DFT results

Ti2CrCN2 (space group No. 164) (-0.75% biaxial strain in the (11-20) plane) was studied in PBEsol, where its magnetic moment per atom equals 0.4 μ_B/atom. Within revPBE, NbWV2O8 (space group No. 10) (-1% uniaxial strain along [100]) is found to have a magnetic moment per atom of 0.3 μ_B/atom. Within r2SCAN, Co3NiCu3Zn (space group No. 187) is found to have a magnetic moment per atom of 0.7 μ_B/atom. WReS4 (space group No. 187) was studied in r2SCAN, where its magnetic moment per atom equals 0.2 μ_B/atom. Within r2SCAN, LiVNbO4 (space group No. 95) is found to have a magnetic moment per atom of 0.0 μ_B/atom. EuPbS2 (space group No. 166) (-4.5% biaxial strain in the (0001) plane) was studied in PBEsol+U, where its magnetic moment per atom equals 1.8 μ_B/atom. Within PBEsol, SbFeSe3 (space group No. 146) (+1.6% uniaxial strain along [11-20]) is found to have a magnetic moment per atom of 0.0 μ_B/atom. Within PBEsol+U, BaCoSO (space group No. 63) (+1% biaxial strain in the (100) plane) is found to have a magnetic moment per atom of 0.8 μ_B/atom.